Simulation summary

Task: estimate the r²SCAN result for LaGa6 (space group #221).
Answer: formation energy 0.19 eV/atom

Task: estimate the GGA-PBE result for rutile (TiO2).
Answer: formation energy -3.01 eV/atom
Measurements on it find a formation enthalpy of -944 kJ/mol (rutile, 298 K).

Task: estimate the SevenNet-0 (machine-learned potential) result for Sr2SbTaO6 (space group #87).
Answer: formation energy -2.54 eV/atom

Q: What does PBE+D3 give for Li4CTe6O (space group #189)?
A: The formation energy is -0.23 eV/atom.

Q: What does GGA-PBE give for Tb2Fe2Cd (space group #127)?
A: The formation energy is -0.07 eV/atom.

Q: What does PET-OMat-S (machine-learned potential) give for Cs2InYBrCl5 (space group #107)?
A: The formation energy is -2.05 eV/atom.

Task: estimate the GGA-PBE result for HfZr2SiO8 (space group #21) (remark: doubtful: it includes the strain energy of another functional's geometry).
Answer: formation energy -3.15 eV/atom

Task: estimate the RPBE result for TiNbN2 (space group #187) (remark: doubtful: it includes the strain energy of another functional's geometry).
Answer: formation energy -1.20 eV/atom

Task: estimate the GGA-PBE result for 2H delafossite CuAlO2.
Answer: formation energy -2.08 eV/atom

Q: What does GGA-PBEsol give for ordered Ba0.5Sr0.5ZrO3 (space group #123)?
A: The formation energy is -3.38 eV/atom.

Q: What does r²SCAN give for Al3B5N8 (space group P3m1) (remark: doubtful: it includes the strain energy of another functional's geometry)?
A: The formation energy is -0.61 eV/atom.

Task: estimate the MS2 result for an isolated sheet of FeI2.
Answer: formation energy -0.27 eV/atom

Q: What does GGA-PBEsol give for Al3BiAsSb (space group #156)?
A: The formation energy is -0.10 eV/atom.

Task: estimate the LDA result for rock-salt HfC.
Answer: formation energy -1.09 eV/atom
Experimentally, it has a formation enthalpy of -52.3 kcal/mol (298 K).

Q: What does rSCAN give for MnFe3 (space group #10) (remark: doubtful)?
A: The formation energy is 0.10 eV/atom.

Task: estimate the LDA result for LaGeAlTiO6 (space group #216).
Answer: formation energy -3.02 eV/atom

Q: What does PBE+D3(BJ) give for TiSnS4 (space group #12)?
A: The formation energy is -0.91 eV/atom.

Q: What does GGA-PBEsol give for GdScO3 (space group #156)?
A: The formation energy is -3.52 eV/atom.

Task: estimate the SevenNet-l3i5 (machine-learned potential) result for Sr2PbNbO6 (space group #225).
Answer: formation energy -2.24 eV/atom

Q: What does GGA-PBEsol give for LuTbCr4 (space group #216)?
A: The formation energy is 0.31 eV/atom.

Task: estimate the MACE-MPA-0 (machine-learned potential) result for stannite Cu2MnSnSe4 (space group #121).
Answer: formation energy -0.35 eV/atom

Task: estimate the MACE-MPA-0 (machine-learned potential) result for Au4Si3 (space group R-3m) (remark: doubtful: it includes the strain energy of another functional's geometry).
Answer: formation energy 0.14 eV/atom

Q: What does GGA-PBE give for Mg6CdS7 (space group #166)?
A: The formation energy is -1.29 eV/atom.

Q: What does PBEsol+D3 give for LaBiAl2O6 (space group #125) (remark: doubtful: it includes the strain energy of another functional's geometry)?
A: The formation energy is -2.93 eV/atom.

Q: What does rSCAN give for LaYO3 (space group #156) (remark: doubtful: it includes the strain energy of another functional's geometry)?
A: The formation energy is -3.80 eV/atom.

Task: estimate the r²SCAN result for ordered NbW0.5Mo0.5Si4 (space group #35).
Answer: formation energy -0.40 eV/atom

Q: What does TPSS give for WRu3O8 (space group #47) (remark: doubtful: it includes the strain energy of another functional's geometry)?
A: The formation energy is -1.23 eV/atom.

Q: What does SevenNet-0 (machine-learned potential) give for HfW2CN2 (space group #156) (remark: doubtful: it relaxed to a cell whose proportions differ from the given one's by over 8%)?
A: The formation energy is -0.43 eV/atom.

Q: What does r²SCAN give for Al2Pb (space group #139)?
A: The formation energy is 0.28 eV/atom.

Q: What does GGA-PBEsol give for ZrGeO4 (space group #13)?
A: The formation energy is -2.52 eV/atom.

Task: estimate the PET-OMat-S (machine-learned potential) result for BaCa2Bi2 (space group #164).
Answer: formation energy -0.89 eV/atom

Task: estimate the rSCAN result for NbSiC2 (space group #186) (remark: doubtful: it includes the strain energy of another functional's geometry).
Answer: formation energy 0.03 eV/atom